Zn₃MgSe₄ (space group P3m1) ((0001) in-plane biaxial strain of +1.5%) was studied in DFT (PBE), where its volume equals 24.8 Å³ per atom.